Computed values

CsTlPb2F6 (#146) by hybrid DFT (HSE06) → theoretical minimum direct energy gap 5.44 eV
Rb3Co2O5 (#11) by r2SCAN+U (remark: the magnetic order is undecided) → net magnetization 0.10 Bohr magnetons per atom
LiZnMn2Te4 (#82) by DFT (PBE) → formation energy from the elements -0.32 eV per atom
CuCr2O7 (#1) by r2SCAN+U → net magnetization 0.00 Bohr magnetons per atom
Li2CN2 (I4/mmm) by derived from r2SCAN and from AFQMC on cohesion (with the RPA's size correction) → AFQMC cohesive energy density 0.414 eV/Å³
Mn3B10 (P2/m) by DFT (r2SCAN) → ρ 4.75 g/cm³, formation energy with respect to competing phases 27 meV per atom, atomisation energy per atom 5.74 eV per atom, DOS at EF 0.09 per eV per atom
Ba3(AsO4)2 (#166) by hybrid DFT (HSE06) → theoretical minimum direct energy gap 6.49 eV
Ca3BN3 (#123) by DFT (r2SCAN) → bulk modulus B 88 GPa